Q: What does rev-vdW-DF2//r2SCAN+rVV10 give for initially bare monoclinic HfO2(-111), after adsorbing 1.5 HF per nm² (1.31 nm² cell)?
A: The change in the vacuum level from the unmodified surface, with potentials aligned deep in the slab is -0.03 eV.

Task: estimate the r2SCAN+rVV10 result for alpha-Al₂O₃ (0001) bearing 15.3 bridging OH per nm², with 15.3 OH per nm² replaced by F (1.37 nm² supercell).
Answer: change in the vacuum level from the unmodified surface, with potentials aligned deep in the slab 3.44 eV

Task: estimate the rev-vdW-DF2//r2SCAN+rVV10 result for the initially bare (101̄0) surface of wurtzite ZnO, with 4.5 nm⁻² O each replaced by 2 Cl (1.34 nm² supercell) (remark: a rebuilt layer, which a real surface needn't reach).
Answer: change in the vacuum level from the unmodified surface, with potentials aligned deep in the slab 0.61 eV

Q: What does HSE06//r2SCAN+rVV10 give for OH-terminated a-SiO₂ (rearranged) after substitution of F for 0.7 OH per nm² (1.45 nm² supercell) (remark: one patch of a glass that a learned potential made)?
A: The change in the vacuum level from the unmodified surface, with potentials aligned deep in the slab is 0.16 eV.

Task: estimate the RPBE//r2SCAN+rVV10 result for initially clean Si(100)-p(2×2) with buckled dimers after adsorption of 3.4 Br atoms per nm² (1.18 nm² supercell) (remark: r2SCAN+rVV10 missed its lab check on level shifts).
Answer: change in the vacuum level from the unmodified surface, with potentials aligned deep in the slab 0.31 eV

Task: estimate the RPBE//r2SCAN+rVV10 result for the previously adsorbate-free (110) face of rutile-structure TiO₂ loaded with 3.5 HF per square nanometer (1.15 nm² supercell) (remark: a rebuilt layer, which a real surface needn't reach; sensitive to the slab's thickness).
Answer: change in the vacuum level from the unmodified surface, with potentials aligned deep in the slab 0.07 eV

Task: estimate the RPBE//r2SCAN+rVV10 result for β-Si₃N₄(0001) (6.0 NH₂/nm², 6.0 NH/nm²) after uptake of 5.3 HCl/nm² (1.50 nm² supercell).
Answer: change in the vacuum level from the unmodified surface, with potentials aligned deep in the slab 1.44 eV

Q: What does rev-vdW-DF2//r2SCAN+rVV10 give for AlN (101̄0) surface, bare before adsorption, with 13.0 × 10¹⁴ Cl atoms/cm² adsorbed (0.93 nm² supercell) (remark: a rebuilt layer, which a real surface needn't reach)?
A: The change in the vacuum level from the unmodified surface, with potentials aligned deep in the slab is 2.23 eV.